Calculated properties

crystal	symmetry	system	theory	remark	result
antifluorite Rb₂Se	Fm3̄m, No. 225	ε_biax = -0.75% in the (001) plane	revTPSS	doubtful	hole conductivity effective mass (directional harmonic mean) 2.633 mₑ
ringwoodite (Mg₂SiO₄)	-	+2.4% uniaxial deformation along [001]	WC	doubtful	hole conductivity effective mass (directional harmonic mean) 3.572 mₑ
TiSiC₂	P4̄m2, No. 115	ε_biax = -1% in the (110) plane	rSCAN	-	hole conductivity effective mass (directional harmonic mean) 1.230 mₑ; strain energy 1.654 meV per atom; mean in-plane normal stress in the tension-positive convention -2.186 GPa
ScAlN₂	R3m, No. 160	+0.8% uniaxial deformation along [11̄00]	BLYP	doubtful	hole conductivity effective mass (directional harmonic mean) 2.239 mₑ
ilmenite-type MgSnO3	R-3	-	revPBE	doubtful	hole conductivity effective mass (directional harmonic mean) 1.914 mₑ
Mg4TeSe3	Cm	-	vdW-DF-C09	doubtful	hole conductivity effective mass (directional harmonic mean) 0.579 mₑ
zinc-blende BeTe	-	+1% axial strain along [111] at fixed cross-section	PBEsol	-	hole conductivity effective mass (directional harmonic mean) 0.279 mₑ; strain energy 0.732 meV per atom; uniaxial normal stress (compression negative) 1.266 GPa
Mg₆SbAs₃	Cm, No. 8	-	optB88-vdW	-	hole conductivity effective mass (directional harmonic mean) 0.154 mₑ; ΔE_mix vs. P3̄m1 Mg₃Sb₂ and P3̄m1 Mg₃As₂ 16.51 meV per atom